C2SbSc4 (Cmcm, #63); DFT-r2SCAN; bulk modulus 111 GPa
CsHgInI4 (cesium mercury indium iodide) (P2_1/m, #11); r2SCAN+rVV10; calculated bandgap energy 2.28 eV
TiMn3Ga2C2 (titanium manganese gallium carbide) (P3m1, #156); DFT-r2SCAN; ε_2^inter(3 eV) 15; ε_2^inter(5 eV) 14
YSc3Ga2 (Immm); DFT-r2SCAN; main component V_zz of the EFG tensor at Y -2.35 ×10²¹ V/m²; η_Q(Y) 0.64
Ag-Ga-Al compound Ag8Ga2Al3 (C2/m, #12); DFT-r2SCAN; unscreened plasma frequency 4.67 eV; √⟨v_F²⟩ 7.69 ×10⁵ m/s; ρ·λ 18.9 ×10⁻¹⁶ Ω m²; min. plasma freq. 4.44 eV; maximum Drude plasma frequency 5.04 eV; ρλ product along the best axis 16.8 ×10⁻¹⁶ Ω m²
BFeH2O6P (P3_221, #154); r2SCAN+U; volume per atom 9.4 Å3/atom
RbNpVCl6 (rubidium neptunium vanadium chloride) (P-31c, #163); r2SCAN+U+rVV10; NN V–Cl separation 2.51 Å; NN Np–Cl separation 2.74 Å; NN Rb–Cl separation 3.23 Å
AsBa4BiO (I4mm, #107); r2SCAN+rVV10; energy offset between the first and second valence bands 0.00 eV
Cu2O6TeZn (C2/c, #15); r2SCAN+U; ΔE_f -1.12 eV/atom
Fe2Rh3Pd2 (Cmmm); DFT-r2SCAN; net spin moment 0.00 μ_B/atom
La-Co-Ag compound La4Co2Ag (Cmcm, #63); DFT-r2SCAN; spectral width of the indefinite-permittivity range 0.00 eV; mean imaginary part of the interband dielectric function from 800 to 2500 nm 49
Rb4VTe4 (rubidium vanadium telluride) (P4_2/nmc, #137); r2SCAN+rVV10; spin splitting between the valence band edges 0.64 eV; width of the fully spin-polarized energy window above the CBM 1.00 eV
Ta3SiN (Cmcm); DFT-r2SCAN; spectral width of the indefinite-permittivity range 0.00 eV; mean imaginary part of the interband dielectric function from 800 to 2500 nm 47
manganese tetraboride (MnB4) (Immm, #71); DFT-r2SCAN; ε_2^inter(0.5 eV) 11; ε_2^inter(0.75 eV) 9.9; ε_2^inter(1 eV) 9.8; ε_2^inter(1.25 eV) 11; ε_2^inter(1.5 eV) 13; ε_2^inter(2 eV) 8.5
NiCuSi (nickel copper silicide) (P6_3/mmc, #194); DFT-r2SCAN; ⟨V_Bader⟩(Ni) 11.6 Å³; ⟨V_Bader⟩(Cu) 10.3 Å³; ⟨V_Bader⟩(Si) 11.6 Å³
SrPd4P2 (P42/mnm); DFT-r2SCAN; volume per atom 16.8 Å3/atom